Calculated properties

1. ordered AgGa0.5Al1.5 in Pmmm, orthorhombic, at 3 GPa: PBE density of states within about 0.2 eV of the Fermi level 0.385 states/eV per atom
2. ordered PbHf0.5Ti0.5O3 in Pmm2, orthorhombic: RPBE (remark: doubtful) mean electron effective mass 1.18 m_e